Computed values

When NaAgFe2S4 in Pc is calculated with r²SCAN, the incompressibility is 51 GPa.

When Y5VB6C3 in P3m1 is calculated with r²SCAN, the incompressibility is 165 GPa.

When rhombohedral Ba6MgF14 in R-3, #148 is calculated with r²SCAN, the incompressibility is 57 GPa.

When Mn4O5(OH)3 in P1 is calculated with r2SCAN+U, the incompressibility is 158 GPa.